Computed values

Within r2SCAN, orthorhombic ThCoCu$_4$ [Cmmm, #65] is found to have a crystallographic density D$_x$ of 10.10 g/cm3, a formation energy with respect to competing phases of 38 meV/atom, a cohesive energy of 4.46 eV atom⁻¹ and a Fermi-level density of states of 0.53 per eV per atom.
Within r2SCAN, hexagonal barium polonide (BaPo) [P6$_3$/mmc, #194] (no spin) is found to have an E$_{form}$ of -1.73 eV atom⁻¹.
Within r2SCAN, Cs2Ag2F11 [Cm] is found to have a crystallographic density D$_x$ of 3.89 g/cm3, a formation energy with respect to competing phases of 53 meV/atom and a cohesive energy of 2.67 eV atom⁻¹.
Within r2SCAN, monoclinic ScIn$_9$ [C2/m, #12] is found to have a modulus of rigidity of 18 GPa and a modulus of elasticity in tension of 49 GPa.